Simulation summary

At the RPBE on rescaled r2SCAN geometries level, an isolated 1.13 nm thick (11-20) slab of MoP in #187 (7 atomic layers thick, top surface covered by an ordered fluorine overlayer at 5.6 atoms nm⁻², T = 300 K, current ∥ [1-100]) (remark: not checked against measurements; functionals differ widely on its moments; for the clean film: very sensitive to the Fermi level) shows a ratio to the clean film's ballistic conductance (along the same crystal direction) of 0.947.